Calculated properties

DFT (r2SCAN) predicts that Ca₂Ni₄InSn₃ [P4̄m2] has an imaginary part of the interband dielectric function at 0.5 eV of 83, an imaginary part of the interband dielectric function at 0.75 eV of 38, an imaginary part of the interband dielectric function at 1 eV of 25, an imaginary part of the interband dielectric function at 1.25 eV of 18, an imaginary part of the interband dielectric function at 1.5 eV of 14 and an imaginary part of the interband dielectric function at 2 eV of 12. DFT (r2SCAN) gives Ni₃AuGe₆ [R3̄m] an imaginary part of the interband dielectric function at 3 eV of 19 and an imaginary part of the interband dielectric function at 5 eV of 10. DFT (r2SCAN) gives YPd2Al5 [Immm] an imaginary part of the interband dielectric function at 3 eV of 14 and an imaginary part of the interband dielectric function at 5 eV of 6.4. r2SCAN+rVV10 predicts that Y₆As₃TeSe₂ [C2/m] has an imaginary part of the interband dielectric function at 0.5 eV of 6.2, an imaginary part of the interband dielectric function at 0.75 eV of 3.9, an imaginary part of the interband dielectric function at 1 eV of 6.1, an imaginary part of the interband dielectric function at 1.25 eV of 2.8, an imaginary part of the interband dielectric function at 1.5 eV of 1.7 and an imaginary part of the interband dielectric function at 2 eV of 1.3. DFT (r2SCAN) predicts that La₂Ag₆Ga₃ [P6̄2m] has an imaginary part of the interband dielectric function at 0.5 eV of 63, an imaginary part of the interband dielectric function at 0.75 eV of 65, an imaginary part of the interband dielectric function at 1 eV of 43, an imaginary part of the interband dielectric function at 1.25 eV of 40, an imaginary part of the interband dielectric function at 1.5 eV of 28 and an imaginary part of the interband dielectric function at 2 eV of 14. DFT (r2SCAN) predicts that Zr2Co [Immm] has an imaginary part of the interband dielectric function at 3 eV of 18 and an imaginary part of the interband dielectric function at 5 eV of 8.6. DFT (r2SCAN) predicts that Ca₂Ni₄SnAs₃ [P4̄m2] has an imaginary part of the interband dielectric function at 3 eV of 8.1 and an imaginary part of the interband dielectric function at 5 eV of 7.3. r2SCAN+rVV10 predicts that Sr₂RhPdBi₄ [Amm2] has an imaginary part of the interband dielectric function at 3 eV of 9.3 and an imaginary part of the interband dielectric function at 5 eV of 7.1.